{"compound": "NiSi2 on Si (110), with W segregation", "method": "r²SCAN", "γ_int [J/m²]": 1.16}
{"compound": "VAu2 on 4H-SiC (0001)", "method": "r²SCAN", "γ_int [J/m²]": 1.32}
{"compound": "ScAs on 3C-SiC (001)", "method": "r²SCAN", "γ_int [J/m²]": 2.47}
{"compound": "Ta2Si on O-terminated diamond (001)", "method": "r²SCAN", "γ_int [J/m²]": -2.18}
{"compound": "TiZn3 on Ge (001)", "method": "r²SCAN", "γ_int [J/m²]": 0.65}
{"compound": "LaSi2 on ZnTe (110)", "method": "r²SCAN", "γ_int [J/m²]": -0.23}
{"compound": "Ni2B on InAlAs2(110)", "method": "r²SCAN", "γ_int [J/m²]": 1.14}
{"compound": "ScGa on SiGe (001)", "method": "r²SCAN", "γ_int [J/m²]": -0.38}
{"compound": "MgPd on 6H-SiC(0001)", "method": "r²SCAN", "γ_int [J/m²]": 1.71}
{"compound": "LaIr5 on InP (110)", "method": "r²SCAN", "γ_int [J/m²]": -0.77}
{"compound": "Ti5Si3 on AlN (10-10)", "method": "r²SCAN", "γ_int [J/m²]": 2.02}
{"compound": "HfPd3 on GaAs (001)", "method": "r²SCAN", "γ_int [J/m²]": 1.21}